First-principles data

- tetragonal Ca₂PbBaTe₄ (P4/mmm, no. 123): DFT-PBEsol ΔH_mix relative to BaCaTe₂ (P4/mmm) and PbCaTe₂ (P4/mmm) 18.66 meV per atom